Crystal  Symmetry  Case  Theory  Remark  Result
PF2 on the Al/Co-terminated (110) surface of CoAl  -  -  rev-vdW-DF2  -  shortest bond from adsorbate P to surface Co 2.11 Å; shortest bond from adsorbate P to surface Al 2.71 Å; F-P bond length within the adsorbate 1.62 Å
HCHO on Al-terminated Al3Ta(110)  -  -  RPBE//rev-vdW-DF2  the same calculation in rev-vdW-DF2 missed its lab check  adsorption energy (negative if bound) -0.87 eV; formation energy (against CH4(g), H2O(g) and H2(g)) 1.50 eV
MgCu4Sn  F-43m, #216  r2SCAN-relaxed structure  PBEsol  -  product ρλ of resistivity and mean free path (constant mean free path) 22.1 ×10⁻¹⁶ Ω m²
4H-SiC  -  Ti-for-Si substitution (Ti_Si), 4H, Si(k) site, neutral charge state, defect concentration 1×10²⁰ cm⁻³, directionally averaged  r2SCAN + T-matrix and Boltzmann transport  this method missed its lab check  reduction of the lattice thermal conductivity at 300 K 44 %; added thermal resistivity at 300 K 1.9 m K/kW
adlayer of hfac on Cu(111)  -  1.41 nm² cell, hfac: hexafluoroacetylacetonate  optB88-vdW//rev-vdW-DF2  not checked against measurements  mean formation energy per adsorbate (0.7 per nm², against H2O(g), CH4(g), HF(g) and H2(g)) 8.95 eV; mean formation energy per adsorbate (2.1 per nm², against H2O(g), CH4(g), HF(g) and H2(g)) 8.66 eV; mean formation energy per adsorbate (2.8 per nm², against H2O(g), CH4(g), HF(g) and H2(g)) 8.70 eV; mean formation energy per adsorbate (3.5 per nm², against H2O(g), CH4(g), HF(g) and H2(g)) 9.07 eV
a-HfO2 with an OH site density of 6.7 sites/nm²  -  reaction O-H* + HfI4 → O-HfI3* + HI at a full inhibitor layer of bis(dimethylamino)dimethylsilane (bound by SiMe2(NMe2)2 + H* → SiC4H12N* + C2H7N; 1.7 per nm²), lateral cell area: 1.19 nm²  ωB97M-V//r2SCAN+rVV10  not checked against measurements; one patch of a glass that a learned potential made; other bonds change too  reaction energy (from the separated reactants to the adsorbed products) -3.25 eV
β-Si3N4  P6_3/m, #176  Re-for-Si substitution (Re_Si), spin-polarized, total moment 2 μB at charge state +1 and 1 μB at charge state 0  r²SCAN  such energies were too low in their lab check  vertical emission energy if radiative (electron capture at charge +1) 2.68 eV; vertical photoionization energy (electron release from charge 0) 3.89 eV; vertical emission energy if radiative (hole capture at charge 0) 1.10 eV; vertical photoionization energy (hole release from charge +1) 2.30 eV
N(CH3)3 transfer from adsorbed AlH3(N(CH3)3) to the Al-terminated RuAl(100) surface (leaving adsorbed AlH3)  -  -  harmonic transition-state theory on optB88-vdW//rev-vdW-DF2  the same calculation in rev-vdW-DF2 missed its lab check on barriers  log10 of the forward rate constant in s⁻¹ (200 °C) 6.9; log10 of the forward rate constant in s⁻¹ (300 °C) 8.2; log10 of the forward rate constant in s⁻¹ (400 °C) 9.0; log10 of the backward rate constant in s⁻¹ (300 °C, per site at unit coverages) 8.3; log10 of the reaction probability per collision from the gas (300 °C) 0.0
single Ir adatom at an A-type step on Ir(111) with W in every other edge site  -  -  transition-state theory on r2SCAN+rVV10  this method missed its lab check on barriers; the added element's arrangement is assumed  rate per path of hopping along the step's foot (25 °C) 2.4e-14 s⁻¹; rate per path of hopping along the step's foot (100 °C) 4.5e-09 s⁻¹; rate per path of hopping along the step's foot (250 °C) 0.0047 s⁻¹; rate per path of hopping along the step's foot (400 °C) 10 s⁻¹
the first intermediate in the aqueous cleavage of the Hf-O bond of Hf(OH)3-OTi(OH)3 (a cluster model of doped or mixed HfO2) by HF2⁻  -  3 further explicit waters, etchant at 1 mol/L, a path on which the metal first binds the new group; at this point: with the bond whole and a new group other than water on the metal  B3LYP-D4/C-PCM  -  Hf-O distance (bond to the leaving group) 2.107 Å; Hf-F distance (new bond) 2.002 Å; angle between the new bond and the bond to the leaving group 91 degrees
CH3CH2OH(ads) → CH2CH2OH(ads) + H(ads) on the Rh(111) surface  -  -  harmonic transition-state theory on optB88-vdW//rev-vdW-DF2  the same calculation in rev-vdW-DF2 missed its lab check on barriers  log10 of the forward rate constant in s⁻¹ (200 °C) 5.4; log10 of the forward rate constant in s⁻¹ (300 °C) 6.5; log10 of the forward rate constant in s⁻¹ (400 °C) 7.3; log10 of the backward rate constant in s⁻¹ (300 °C, per site at unit coverages) 7.1; log10 of the reaction probability per collision from the gas (300 °C) -3.1
sulfur substituted for one ruthenium atom 4.2 Å beneath the CsCl-type RuSi(110) surface terminated by both ruthenium and silicon  -  -  RPBE on rescaled rev-vdW-DF2 geometries  the same calculation in rev-vdW-DF2 missed its lab check on pure metals  substitution energy (S taken from gaseous H2S minus H2, Ru returned to solid Ru) 4.58 eV
Ni2Zn3Si  Fd-3m  r2SCAN structure  LAK + Boltzmann transport with a constant mean free path  the same calculation in r2SCAN missed its lab check  apparent carrier density from the size of the mean Hall coefficient at 295 K 2.84 ×10²² cm⁻³; Hall mobility at 295 K per nm of mean free path 1.69 cm²/(V s)
the reaction CH2NH2* → CHNH2* + H* on N-terminated ε-TaN(10-11)  -  -  rev-vdW-DF2  -  C-H distance in the transition state (breaking bond) 1.51 Å; magnitude of the transition state's imaginary frequency (rigid slab) 955 cm-1; net Bader charge on the adsorbate in the transition state -0.70 e; zero-point correction to the forward barrier -0.14 eV
amorphous In-Ga-Zn oxide (In:Ga:Zn = 1:3:6)  -  Ga atom (neighbours O at 1.83, 1.85 and 1.88 Å; H at 1.66 Å; nearest metal Zn at 3.06 Å; 1.66 Å from the defect) at an O vacancy holding one H (charge +1; as H on metal; the missing O was bonded to 1 In, 2 Ga and 1 Zn; nearest metals Ga at 1.8 Å, Zn at 1.9 Å, In at 2.6 Å, Ga at 2.9 Å and Ga at 3.3 Å)  r²SCAN  such values missed their lab check; a learned potential made the glass; includes a lasting rearrangement of the glass; the sign means little, as η is near 1  quadrupole coupling C_Q of ⁷¹Ga 11.2 MHz; field-gradient asymmetry η 0.87
a-SiO2 with an OH site density of 4.1 sites/nm²  -  reaction O-H* + MoOF4 → O-MoOF3* + HF at a full inhibitor layer of (dimethylamino)trimethylsilane (bound by SiMe3(NMe2) + H* → SiC3H9* + C2H7N; 2.8 per nm²), less one molecule per cell,, 10 Pa gas pressure, 1.45 nm² cell  transition-state theory on r2SCAN+rVV10  not checked against measurements; one patch of a glass that a learned potential made; the slab has a lower form; with estimated vibrations  log10 of the net rate per site in s⁻¹, ignoring competing reactions (250 °C) -1.5; log10 of the net rate per site in s⁻¹, ignoring competing reactions (400 °C) -1.2; log10 of the net rate per site in s⁻¹, ignoring competing reactions (550 °C) -0.9
gas-phase ion-pair formation e⁻ + Nb(NEt2) → Nb⁻ + NEt2⁺ (rearranged) + e⁻  -  -  B2GP-PLYP-D3(BJ)//ωB97X-D3(BJ)  not checked against measurements; an atom's spin-orbit lowering may be too small  thermochemical threshold energy at 0 K 7.94 eV
ZnEt2 adsorbed on Ge(100)-(2×1), with one OH and one H on each dimer, and every OH on the same side of the row  -  0.78 intact molecules per nm²  HSE06-D3//r2SCAN+rVV10  not checked against measurements; at best metastable, as a reacted form is lower in r2SCAN+rVV10  adsorption energy (negative if bound) -0.83 eV
a-In–Ga–Zn–O with cation ratio In:Ga:Zn = 1:1:2  -  O atom (neighbours Zn at 1.88 Å (which has 4 O), Zn at 1.94 Å (4 O), Zn at 2.00 Å (4 O); 1.52 Å from the defect) at an O vacancy holding one H (charge -1; as H on metal; the missing O was bonded to 1 Ga and 2 Zn; nearest metals Zn at 1.6 Å, Zn at 1.9 Å, Ga at 2.0 Å, Zn at 2.9 Å and Ga at 3.3 Å)  HSE06 on r2SCAN geometries  such values missed their lab check; a learned potential made the glass; it may ionize in a larger cell; metals trap two of the electrons, and in HSE06 such forms are almost never as stable as charge +1  quadrupole coupling C_Q of ¹⁷O 5.37 MHz; field-gradient asymmetry η 0.43
gas-phase electron-impact dissociative ionization e + PbOCl → PbO⁺ + Cl + 2e  -  -  ωB97M-V//ωB97X-D3(BJ)  not checked against measurements  thermochemical threshold energy at 0 K 11.02 eV
AlN  -  Ru-for-Al substitution (Ru_Al), under the most favourable growth conditions for the dopant, Δμ_Ru = 0 eV and Δμ_Al = -2.23 eV relative to the elemental phases  r2SCAN with HSE06 band edges  an unsure finite-size correction; not checked against measurements  formation energy with Fermi level at valence band top (charge +3) 0.27 eV; formation energy with Fermi level at valence band top (charge -3) 18.20 eV; formation energy with Fermi level at valence band top (charge -4) 24.40 eV
Co at the Ta-terminated Cu(111)/B1-TaN(111) coincidence interface  -  A = 0.72 nm² per solute, coincidence lattice of 13:9 surface meshes, azimuthal rotation 13.9°, TaN strained by -2.3% and -2.3%  r²SCAN  not checked against measurements; an idealized interface, with no sites tried inside the TaN; the partner has distorted  segregation energy from a substitutional site in bulk Cu (negative if bound) (most stable site) -0.28 eV
orthorhombic GeSe  -  B-for-Ge substitution (B_Ge), Δμi = 0 for all elements, relative to the elemental phases  rev-vdW-DF2 with HSE06 band edges  not checked against measurements  formation energy with Fermi level in mid gap 1.62 eV; most stable charge with Fermi level in mid gap 1 e
Ta2N  P-31m, #162  solute Cu atoms, rich limits from the elemental reference phases or the onset of spontaneous vacancy formation, neglecting secondary compound phases  optB86b-vdW on r2SCAN geometries  not checked against measurements  equilibrium activation energy of diffusion as an interstitial, from its most stable site (Ta-rich) 3.50 eV; equilibrium activation energy of diffusion as an interstitial, from its most stable site (N-rich) 5.05 eV